Cl guest atoms at the symmetric (101̄2)[12̄10] tilt boundary of hcp Ru, substitutional (Ru replaced), solute loading 5.84 atoms per nm² / r2SCAN / shortest Cl–Ru interatomic distance: 2.34 angstrom / minimum Cl-Cl distance: 2.70 angstrom / q_Bader(Cl solute): -0.54 e / additional expansion perpendicular to the boundary plane vs. the clean boundary: 0.02 angstrom